DFT results

With MACE-MPA-0 (machine-learned potential), we obtain for SrPdSb2O6 (space group R3) (remark: doubtful: the cell is unstable against strain in DFT) an elastic constant C11 of 78.77 GPa, an elastic constant C12 of 59.76 GPa, an elastic constant C13 of 5.28 GPa, an elastic constant C33 of 24.36 GPa and an elastic constant C44 of 4.40 GPa.

Calculations on LaInH6 (space group R-3m, #166) with DFT-HSE06 (remark: doubtful: the cell is unstable against strain in DFT) yield an elastic constant C11 of 109.9 GPa, an elastic constant C12 of 37.32 GPa, an elastic constant C13 of 28.79 GPa, an elastic constant C33 of 85.56 GPa and an elastic constant C44 of 6.48 GPa.

Calculations on SrCuTeF (space group P4/nmm, #129) with DFT-PBEsol (remark: doubtful: the cell is unstable against strain in DFT) yield an elastic constant C11 of 116.9 GPa, an elastic constant C12 of 28.95 GPa, an elastic constant C13 of 44.90 GPa, an elastic constant C33 of 65.66 GPa and an elastic constant C44 of -233.3 GPa.

Calculations on Fe5PtCoNi3 (space group P4mm, #99) with PET-OMat-S (machine-learned potential) yield an elastic constant C11 of 136.3 GPa, an elastic constant C12 of -154.2 GPa, an elastic constant C13 of -13.17 GPa, an elastic constant C33 of 111.1 GPa and an elastic constant C44 of 127.9 GPa.